Computed values

Formula, Symmetry, System, Method, Result
Ag2HgSiS2Te2, Aem2, -, GGA-PBEsol, ΔHf -0.18 eV per atom
BaRh₂Sn, #59, -, PBEsol+DMFT, maximum dynamically screened moment of a d shell in the paramagnetic state 0.085 μB; maximum instantaneous local moment of a d shell 1.090 μB; quasi-particle mass in units of the bare band mass 1.135
TiCr₅Ga₂, #115, -1.5% strain applied along the [100] axis, r²SCAN, mean atomic volume 12.3 Å3/atom
ZrTiTa₂V₄Ge₄, #25, -, r²SCAN, mean atomic volume 15.5 Å3/atom